Rh(acac)3* → Rh(CH3C(O)CHC(CH2)O)(acac)2* + H* step on rhodium (211) bearing 0.6 adsorbed CH3 per nm², 1.78 nm² cell, acac: acetylacetonate / rev-vdW-DF2 (remark: this method missed its lab check on clean surfaces' barriers; any barrier to entering the layer is left out) / transition-state level on the energy profile, with the gas-phase reactant as zero: -2.38 eV